r²SCAN predicts that Hf3Se2 (I4/mmm) has a ρ of 10.52 g/cm³, a decomposition energy (negative if stable) of 25 meV atom⁻¹, an E_coh of 5.90 eV atom⁻¹ and a density of states at the Fermi energy of 0.29 per eV per atom. r2SCAN (on a learned potential's structures, which DFT didn't relax again where its forces were small, with any size correction from that potential's own relaxations) predicts that O13 P3 Ti3 (P2_1/m) (remark: here with no correction for the supercell's size) has a copper interstitial migration energy along the most favorable pathway of 0.651 eV.